DFT results

Sn3SiO8 (P-4m2)
functional: rigid-ion Morse (force field)
volume: 25.6 Å³/atom